Relaxed structures from a DFT study of the aqueous cleavage of the Ta-O bond of TaO(OH)2-OTaO(OH)2 (a cluster model of Ta2O5) by HF2⁻ with NH4⁺; 3 further explicit waters, its parts already together

They can include metastable forms and fragments. Learned potentials proposed many of the starting structures.

An intermediate (2 F, 15 H, 1 N, 10 O and 2 Ta atoms, singlet), relaxed in B3LYP-D4 in a continuum of water:
30
pbc="F F F"
O -0.82 -0.972 -2.9
Ta -0.292 0.423 -1.932
O -2.053 0.81 -1.011
O -0.472 1.837 -3.281
O 0.228 -0.741 -0.219
Ta 1.633 -0.735 1.364
O 2.891 -0.228 0.034
O 2.869 -1.01 2.815
O 1.245 1.16 1.793
F -0.019 -1.118 2.459
F 1.645 -2.674 1.041
N -2.16 0.534 1.71
O -1.329 -2.889 -0.898
O 1.734 0.413 -2.183
O 0.252 2.21 -0.471
H -2.814 0.333 -1.375
H -0.201 2.746 -3.085
H 3.239 -1.825 3.185
H 0.649 1.399 2.519
H -0.303 -1.576 -0.273
H -1.424 -0.128 2.022
H -1.999 1.446 2.151
H -0.836 -3.717 -1.007
H -3.082 0.188 1.996
H -1.266 -2.437 -1.768
H -2.125 0.641 0.657
H 2.557 0.04 -0.884
H 2.126 1.187 -2.611
H 0.632 1.909 0.399
H -0.506 2.773 -0.247

An intermediate (2 F, 15 H, 1 N, 10 O and 2 Ta atoms, singlet), relaxed in B3LYP-D4 in a continuum of water:
30
pbc="F F F"
O 1.438 -0.563 2.023
Ta 0.99 1.113 1.175
O 0.271 2.525 -0.108
O -0.522 1.548 2.365
O -0.435 -0.146 0.092
Ta -0.338 -2.059 -0.769
O 0.368 -2.875 0.873
O 1.405 -1.528 -1.34
O -2.379 -0.653 2.541
F -1.321 -1.138 -2.247
F -2.13 -2.195 0.101
N -0.148 1.464 -2.62
O 2.29 0.815 -0.308
O 2.243 2.205 2.183
O -0.489 -3.686 -1.787
H -0.939 -3.876 -2.622
H -1.082 2.337 2.333
H 0.766 1.289 -3.053
H -1.728 0.075 2.46
H -0.526 3.01 0.151
H -1.298 0.289 0.03
H 1.119 -1.456 1.762
H 2.42 1.463 -1.015
H -0.683 2.099 -3.22
H -0.005 1.896 -1.664
H -0.65 0.563 -2.528
H 1.856 -0.694 -1.046
H 2.003 2.653 3.008
H -2.28 -1.164 1.717
H -0.216 -3.309 1.514

An intermediate (2 F, 15 H, 1 N, 10 O and 2 Ta atoms, singlet), relaxed in B3LYP-D4 in a continuum of water:
30
pbc="F F F"
O -1.746 0.404 -2.222
Ta 0.102 -0.403 -1.978
O 0.51 1.64 -1.026
O 0.637 0.537 -3.601
O -0.469 -0.81 -0.194
Ta -1.31 -0.4 1.539
O -2.628 0.881 0.16
O -0.299 -1.479 2.642
O -0.063 1.205 1.489
F 1.933 -2.253 2.776
F -2.702 -1.74 1.169
N 2.51 -0.134 1.207
O 2.009 -0.753 -1.5
O -0.253 -2.1 -2.823
O -2.405 0.473 2.901
H 0.325 1.609 -0.038
H 0.561 1.455 -3.895
H 0.724 -1.873 2.731
H -0.21 1.924 2.12
H 1.423 1.952 -1.126
H 2.427 -0.396 0.199
H 1.722 0.502 1.43
H 2.725 -0.461 -2.084
H 2.42 -0.988 1.812
H -0.452 -2.915 -2.337
H 3.404 0.334 1.378
H -3.588 0.786 0.245
H -1.897 1.039 -2.936
H -2.395 0.752 -0.818
H -3.016 1.213 2.779

An intermediate (2 F, 15 H, 1 N, 10 O and 2 Ta atoms, singlet), relaxed in B3LYP-D4 in a continuum of water:
30
pbc="F F F"
O -2.714 -0.102 0.408
Ta -1.122 -0.399 1.485
O -0.628 1.757 1.282
O -1.776 0.205 3.211
O 0.04 -0.562 0.022
Ta 1.709 -0.675 -1.092
O 1.714 1.222 -1.367
O 0.653 -0.865 -2.792
O 3.492 -0.925 -1.845
F 1.454 -2.659 -0.983
F -0.335 2.727 -0.979
N -1.685 0.746 -2.199
O 2.57 -0.707 0.762
O -1.399 -2.276 1.857
O 0.807 -0.481 2.585
H 0.96 1.867 -1.249
H -1.469 0.808 3.901
H 0.405 -1.761 -3.065
H 4.234 -1.451 -1.517
H -1.139 -2.976 1.24
H -2.313 0.967 -2.976
H -2.215 0.322 -1.417
H 1.613 -0.546 1.956
H -0.935 0.094 -2.511
H -3.57 0.171 0.772
H -0.515 2.186 0.353
H 0.998 0.177 3.271
H -1.128 2.375 1.836
H -1.225 1.614 -1.827
H 3.519 -0.849 0.878

The products' complex (2 F, 15 H, 1 N, 10 O and 2 Ta atoms, singlet), relaxed in B3LYP-D4 in a continuum of water:
30
pbc="F F F"
O 2.361 2 -2.517
Ta 0.919 0.774 -2.056
O 1.794 -0.597 1.838
O 2.244 -0.34 -0.667
O 1.599 -0.599 -3.295
Ta -0.091 -0.918 2.522
O -0.532 -1.619 0.817
O -1.774 -1.336 3.447
O -0.796 0.865 1.884
F 0.604 -2.574 3.336
F 0.556 0.109 4.093
N -2.654 0.606 -0.21
O -0.563 -0.598 -1.615
O 0.426 1.636 -0.422
O -0.296 1.678 -3.292
H 2.076 -0.428 0.338
H -0.494 -1.302 -0.132
H -1.861 -1.808 4.287
H -0.843 1.596 2.519
H 2.479 -0.252 2.429
H 1.633 -1.55 -3.122
H -2.114 0.785 0.667
H -0.738 -1.287 -2.272
H 3.006 1.921 -3.234
H -2.994 1.491 -0.601
H -3.452 -0.007 -0.014
H -1.996 0.142 -0.882
H 0.079 1.374 0.465
H -1.225 1.405 -3.338
H 2.648 -1.166 -0.973

The reactants' complex (2 F, 15 H, 1 N, 10 O and 2 Ta atoms, singlet), relaxed in B3LYP-D4 in a continuum of water:
30
pbc="F F F"
O -2.787 1.443 0.055
Ta -1.506 1.223 1.283
O -1.856 2.682 2.556
O -2.109 -0.153 2.48
O -0.319 0.015 0.281
Ta -0.217 -1.313 -1.101
O -0.26 -1.964 -2.948
O -1.315 -2.599 -0.344
O 1.504 -2.108 -0.584
F -2.413 -2.596 1.772
F 2.164 1.939 -0.502
N 2.941 -0.191 0.935
O 1.016 0.314 -2.05
O 0.181 2.525 0.842
O -1.932 -0.117 -1.89
H -1.204 3.079 3.15
H -2.246 -1.113 2.213
H -1.818 -2.628 0.615
H 1.531 -3.005 -0.217
H 1.014 2.302 0.28
H 2.725 0.7 0.419
H 3.953 -0.342 0.982
H 1.561 0.117 -2.826
H 2.566 -0.135 1.888
H -0.411 -1.449 -3.753
H 1.504 0.991 -1.478
H 2.482 -0.981 0.428
H 0.248 3.425 1.192
H -2.599 -0.547 -2.447
H -2.397 0.486 -1.233

The reactants' complex (2 F, 15 H, 1 N, 10 O and 2 Ta atoms, singlet), relaxed in B3LYP-D4 in a continuum of water:
30
pbc="F F F"
O -1.08 2.573 -0.702
Ta -0.74 1.803 1.119
O -1.502 3.432 1.847
O -1.973 0.662 2.036
O -0.107 0.313 0.032
Ta 0.275 -0.899 -1.397
O 0.726 -1.425 -3.209
O -1.321 -1.897 -1.165
O 1.346 -2.222 -0.422
F -2.374 -1.715 1.148
F 2.935 1.221 0.654
N -0.022 -2.484 2.102
O 2.124 0.302 -1.447
O 0.948 1.988 1.969
O -0.665 0.774 -2.488
H -2.066 4.176 1.601
H -2.152 -0.271 1.698
H -1.819 -1.847 -0.284
H 2.303 -2.099 -0.331
H 1.785 1.673 1.47
H -1.005 -2.225 1.801
H 0.323 -1.802 2.785
H 2.869 -0.01 -1.982
H -0.008 -3.417 2.524
H 0.817 -0.925 -4.033
H 2.499 0.7 -0.547
H 0.588 -2.466 1.258
H -1.513 3.437 -0.773
H -0.856 1.585 -1.911
H -0.338 1.065 -3.353
